Calculated properties

r²SCAN+rVV10 run on manganese ditelluride [R-3m] finished: 3d-projected local density of states at the Fermi level per eV per manganese atom = 0.26, 5s-projected local density of states at the Fermi level per eV per tellurium atom = 0.011, 5p-projected local density of states at the Fermi level per eV per tellurium atom = 0.50
r2SCAN meta-GGA run on Ga6PtPdBa2 [R-3m] finished: 5d-projected local density of states at the Fermi level per eV per barium atom = 0.23, 4d-projected local density of states at the Fermi level per eV per palladium atom = 0.11, 5d-projected local density of states at the Fermi level per eV per platinum atom = 0.20, 4s-projected local density of states at the Fermi level per eV per gallium atom = 0.048, 4p-projected local density of states at the Fermi level per eV per gallium atom = 0.17
r2SCAN meta-GGA run on Hf3WAl8 [R3m] finished: 5d-projected local density of states at the Fermi level per eV per hafnium atom = 0.69, 5d-projected local density of states at the Fermi level per eV per tungsten atom = 0.88, 3p-projected local density of states at the Fermi level per eV per aluminum atom = 0.11
r2SCAN meta-GGA run on Au3LaCa2 [P4/mmm] finished: 3d-projected local density of states at the Fermi level per eV per calcium atom = 0.52, 5d-projected local density of states at the Fermi level per eV per lanthanum atom = 0.95, 4f-projected local density of states at the Fermi level per eV per lanthanum atom = 0.15, 5d-projected local density of states at the Fermi level per eV per gold atom = 0.066
r2SCAN meta-GGA run on Zn5AuAg [P4/mmm] finished: 4d-projected local density of states at the Fermi level per eV per silver atom = 0.032, 5d-projected local density of states at the Fermi level per eV per gold atom = 0.046, 3d-projected local density of states at the Fermi level per eV per zinc atom = 0.005
r2SCAN meta-GGA run on Ga3IrSc4 [P4/mmm] finished: 3d-projected local density of states at the Fermi level per eV per scandium atom = 0.44, 5d-projected local density of states at the Fermi level per eV per iridium atom = 0.80, 4s-projected local density of states at the Fermi level per eV per gallium atom = 0.046, 4p-projected local density of states at the Fermi level per eV per gallium atom = 0.16
r2SCAN meta-GGA run on NbSnYb2O6 [C2/m] finished: 5d-projected local density of states at the Fermi level per eV per ytterbium atom = 0.042, 4f-projected local density of states at the Fermi level per eV per ytterbium atom = 5.07, 5s-projected local density of states at the Fermi level per eV per tin atom = 0.002, 5p-projected local density of states at the Fermi level per eV per tin atom = 0.068, 4d-projected local density of states at the Fermi level per eV per niobium atom = 0.074, 2p-projected local density of states at the Fermi level per eV per oxygen atom = 0.035
r²SCAN+rVV10 run on Bi2NiLa4 [I4/mmm] finished: 5d-projected local density of states at the Fermi level per eV per lanthanum atom = 1.10, 4f-projected local density of states at the Fermi level per eV per lanthanum atom = 0.11, 3d-projected local density of states at the Fermi level per eV per nickel atom = 0.18, 6s-projected local density of states at the Fermi level per eV per bismuth atom = 0.009, 6p-projected local density of states at the Fermi level per eV per bismuth atom = 0.11
r²SCAN+rVV10 run on AgAuSnSe4 [Imma] finished: 4d-projected local density of states at the Fermi level per eV per silver atom = 0.067, 5d-projected local density of states at the Fermi level per eV per gold atom = 0.37, 5s-projected local density of states at the Fermi level per eV per tin atom = 0.032, 5p-projected local density of states at the Fermi level per eV per tin atom = 0.030, 4p-projected local density of states at the Fermi level per eV per selenium atom = 0.34
r2SCAN meta-GGA run on Al3ZnAg4Sr2 [P-4m2] finished: 4d-projected local density of states at the Fermi level per eV per strontium atom = 0.68, 4d-projected local density of states at the Fermi level per eV per silver atom = 0.066, 3d-projected local density of states at the Fermi level per eV per zinc atom = 0.007, 3p-projected local density of states at the Fermi level per eV per aluminum atom = 0.78
r2SCAN meta-GGA run on Zn2PdBa8 [C2/m] finished: 5d-projected local density of states at the Fermi level per eV per barium atom = 0.90, 4d-projected local density of states at the Fermi level per eV per palladium atom = 0.10, 3d-projected local density of states at the Fermi level per eV per zinc atom = 0.004
r2SCAN meta-GGA run on In2Zr [Pnma] finished: 4d-projected local density of states at the Fermi level per eV per zirconium atom = 0.70, 5s-projected local density of states at the Fermi level per eV per indium atom = 0.022, 5p-projected local density of states at the Fermi level per eV per indium atom = 0.14
r2SCAN meta-GGA run on Sn4Pt2Ca3 [C2/m] finished: 3d-projected local density of states at the Fermi level per eV per calcium atom = 0.32, 5d-projected local density of states at the Fermi level per eV per platinum atom = 0.23, 5s-projected local density of states at the Fermi level per eV per tin atom = 0.033, 5p-projected local density of states at the Fermi level per eV per tin atom = 0.39
r2SCAN meta-GGA run on ZnCuPdMg3Y3 [P-6] finished: 4d-projected local density of states at the Fermi level per eV per yttrium atom = 1.33, 4d-projected local density of states at the Fermi level per eV per palladium atom = 0.12, 3d-projected local density of states at the Fermi level per eV per copper atom = 0.076, 3d-projected local density of states at the Fermi level per eV per zinc atom = 0.014
r2SCAN meta-GGA run on SnRuCe [C2/m] finished: 5d-projected local density of states at the Fermi level per eV per cerium atom = 0.24, 4f-projected local density of states at the Fermi level per eV per cerium atom = 1.05, 4d-projected local density of states at the Fermi level per eV per ruthenium atom = 0.20, 5s-projected local density of states at the Fermi level per eV per tin atom = 0.017, 5p-projected local density of states at the Fermi level per eV per tin atom = 0.18
r2SCAN meta-GGA run on ZnCuZrSc [F-43m] finished: 3d-projected local density of states at the Fermi level per eV per scandium atom = 0.90, 4d-projected local density of states at the Fermi level per eV per zirconium atom = 1.05, 3d-projected local density of states at the Fermi level per eV per copper atom = 0.15, 3d-projected local density of states at the Fermi level per eV per zinc atom = 0.014
r2SCAN meta-GGA run on Zn3Ag2Cu [Cmmm] finished: 3d-projected local density of states at the Fermi level per eV per copper atom = 0.060, 4d-projected local density of states at the Fermi level per eV per silver atom = 0.032, 3d-projected local density of states at the Fermi level per eV per zinc atom = 0.004
r2SCAN meta-GGA run on SnAu3Mg2Sr3 [Amm2] finished: 4d-projected local density of states at the Fermi level per eV per strontium atom = 0.67, 5d-projected local density of states at the Fermi level per eV per gold atom = 0.058, 5s-projected local density of states at the Fermi level per eV per tin atom = 0.023, 5p-projected local density of states at the Fermi level per eV per tin atom = 0.99
r2SCAN meta-GGA run on LuAu4 [I4/m] finished: 5d-projected local density of states at the Fermi level per eV per lutetium atom = 0.53, 4f-projected local density of states at the Fermi level per eV per lutetium atom = 0.001, 5d-projected local density of states at the Fermi level per eV per gold atom = 0.050
r2SCAN meta-GGA run on Au6Pd6Ca [Immm] finished: 3d-projected local density of states at the Fermi level per eV per calcium atom = 0.12, 4d-projected local density of states at the Fermi level per eV per palladium atom = 0.62, 5d-projected local density of states at the Fermi level per eV per gold atom = 0.12
r2SCAN meta-GGA run on Ca2Au3InGe4 [P-4m2] finished: 3d-projected local density of states at the Fermi level per eV per calcium atom = 0.14, 5d-projected local density of states at the Fermi level per eV per gold atom = 0.094, 5s-projected local density of states at the Fermi level per eV per indium atom = 0.029, 5p-projected local density of states at the Fermi level per eV per indium atom = 0.063, 4s-projected local density of states at the Fermi level per eV per germanium atom = 0.052, 4p-projected local density of states at the Fermi level per eV per germanium atom = 0.31
r2SCAN meta-GGA run on Sc3Pt4Si4 [Immm] finished: 3d-projected local density of states at the Fermi level per eV per scandium atom = 0.58, 5d-projected local density of states at the Fermi level per eV per platinum atom = 0.17, 3p-projected local density of states at the Fermi level per eV per silicon atom = 0.20
r2SCAN meta-GGA run on AlGa2Ni4Zr [R-3m] finished: 4d-projected local density of states at the Fermi level per eV per zirconium atom = 1.01, 3d-projected local density of states at the Fermi level per eV per nickel atom = 0.62, 4s-projected local density of states at the Fermi level per eV per gallium atom = 0.047, 4p-projected local density of states at the Fermi level per eV per gallium atom = 0.32, 3p-projected local density of states at the Fermi level per eV per aluminum atom = 0.20
r2SCAN meta-GGA run on Mg4Ag [R-3m] finished: 4d-projected local density of states at the Fermi level per eV per silver atom = 0.032
r2SCAN meta-GGA run on ZnNi4Nb [F-43m] finished: 4d-projected local density of states at the Fermi level per eV per niobium atom = 0.81, 3d-projected local density of states at the Fermi level per eV per nickel atom = 0.65, 3d-projected local density of states at the Fermi level per eV per zinc atom = 0.011
r2SCAN meta-GGA run on Bi2PtHf6 [P-62m] finished: 5d-projected local density of states at the Fermi level per eV per hafnium atom = 0.65, 5d-projected local density of states at the Fermi level per eV per platinum atom = 0.18, 6s-projected local density of states at the Fermi level per eV per bismuth atom = 0.006, 6p-projected local density of states at the Fermi level per eV per bismuth atom = 0.047
r2SCAN meta-GGA run on GaCo4Y [P6/mmm] finished: 4d-projected local density of states at the Fermi level per eV per yttrium atom = 0.42, 3d-projected local density of states at the Fermi level per eV per cobalt atom = 0.72, 4s-projected local density of states at the Fermi level per eV per gallium atom = 0.036, 4p-projected local density of states at the Fermi level per eV per gallium atom = 0.39
r2SCAN meta-GGA run on In4AgSr5 [P4/mmm] finished: 4d-projected local density of states at the Fermi level per eV per strontium atom = 0.46, 4d-projected local density of states at the Fermi level per eV per silver atom = 0.024, 5s-projected local density of states at the Fermi level per eV per indium atom = 0.041, 5p-projected local density of states at the Fermi level per eV per indium atom = 0.58
r2SCAN meta-GGA run on AgPd7Se2 [I4/mmm] finished: 4d-projected local density of states at the Fermi level per eV per palladium atom = 0.60, 4d-projected local density of states at the Fermi level per eV per silver atom = 0.10, 4p-projected local density of states at the Fermi level per eV per selenium atom = 0.75
r2SCAN meta-GGA run on Al6Zn2Ni [P-62m] finished: 3d-projected local density of states at the Fermi level per eV per nickel atom = 0.18, 3d-projected local density of states at the Fermi level per eV per zinc atom = 0.012, 3p-projected local density of states at the Fermi level per eV per aluminum atom = 0.21
r2SCAN meta-GGA run on Au5CdAl2 [Immm] finished: 5d-projected local density of states at the Fermi level per eV per gold atom = 0.079, 4d-projected local density of states at the Fermi level per eV per cadmium atom = 0.005, 3p-projected local density of states at the Fermi level per eV per aluminum atom = 0.38
r²SCAN+rVV10 run on Bi2PdCa [Cmcm] finished: 3d-projected local density of states at the Fermi level per eV per calcium atom = 0.28, 4d-projected local density of states at the Fermi level per eV per palladium atom = 0.29, 6s-projected local density of states at the Fermi level per eV per bismuth atom = 0.053, 6p-projected local density of states at the Fermi level per eV per bismuth atom = 0.50